Calculated properties

crystal & space group & system & functional & remark & calculated minimum direct energy gap [eV] \\
\hline
WTeO$_{6}$ & P4/mmm, No. 123 & under 10 GPa & PBEsol & doubtful: the gap is so narrow that the bands may be crossed or inverted & 1.175 \\
AlBN$_{2}$ & R3m, No. 160 & under 10 GPa & HSE06@PBE & - & 5.381 \\
MgCdZn$_{2}$O$_{4}$ & P3m1, No. 156 & -1% uniaxial strain parallel to [11$\bar{2}$0] & HSE06@PBE & - & 1.915 \\
Na$_{2}$Li$_{2}$OTe & R3m, No. 160 & - & HSE06@PBE & - & 1.733 \\
beta-AgBiSe$_{2}$ & - & - & HSE06@PBE & - & 1.297 \\
Ba8Sb4OH2 & I4/mmm & - & r2SCAN & - & 0.962 \\
GaAlN$_{2}$ & P3m1, No. 156 & - & B3LYP & - & 4.264 \\
Ba$_{2}$AgSb & Fm$\bar{3}$m, No. 225 & - & TPSS & - & 0.649 \\